First-principles data

crystal  method  remark  result
junction between Si0.03125Ge0.96875 and ZnSe0.5625Te0.4375 on In0.125Ga0.875As(110)  HSE06 + spin-orbit coupling  this method failed a lab check: barrier for electrons  electron barrier from the first layer into the second 0.447 eV
junction between silicon and Si0.8125Ge0.1875 on Si0.75Ge0.25(001)  HSE06 + spin-orbit coupling  -  electron barrier from the first layer into the second 0.144 eV; hole barrier from the first layer into the second -0.0983 eV; theoretical first layer's gap 0.961 eV; theoretical second layer's gap 1.01 eV
junction between In0.125Al0.6875Ga0.1875N and In0.125Ga0.875N on GaN(0001)  HSE06 + spin-orbit coupling  -  electron barrier from the first layer into the second -0.690 eV; theoretical second layer's gap 2.75 eV
LaAl0.75Ga0.25O3/Ba0.5Sr0.5TiO3 on SrTiO3(001)  a dielectric-dependent hybrid + spin-orbit coupling  this method failed a lab check: barrier for electrons  electron barrier from the first layer into the second -1.95 eV
AgNbO3/NaSbO3 on PbTiO3(001)  a dielectric-dependent hybrid + spin-orbit coupling  this method failed a lab check: barrier for electrons  electron barrier from the first layer into the second -0.653 eV
junction between In0.875Ga0.125As and Al0.5625Ga0.4375As0.3125Sb0.6875 on In0.375Al0.625As(001)  HSE06 + spin-orbit coupling  -  electron barrier from the first layer into the second 1.05 eV; hole barrier from the first layer into the second -0.272 eV; theoretical first layer's gap 0.376 eV; theoretical second layer's gap 1.16 eV
junction between lead titanate and calcium stannate on BaHf0.25Ti0.75O3(001)  a dielectric-dependent hybrid + spin-orbit coupling  this method failed a lab check: barrier for electrons  electron barrier from the first layer into the second 0.420 eV
junction between In0.875Ga0.125As and In0.75Al0.25P on In0.75Al0.25As(001)  HSE06 + spin-orbit coupling  -  electron barrier from the first layer into the second 0.781 eV; hole barrier from the first layer into the second 0.419 eV; theoretical first layer's gap 0.353 eV; theoretical second layer's gap 1.55 eV